Calculated properties

In2GaAlS6 [R3], R3-ordered, unlike-pair fraction 50% by HSE06@PBE => theoretical bandgap energy 1.80 eV